Simulation summary

With r2SCAN, we obtain for a neutral Ti vacancy in CaTiO3 (Imma) (40-atom cell) (remark: doubtful: the moment doesn't fit the electron count, so bands are partly filled on this k-mesh) a total magnetic moment per cell of 3.827 μ_B and a maximum local spin moment of 0.709 μ_B.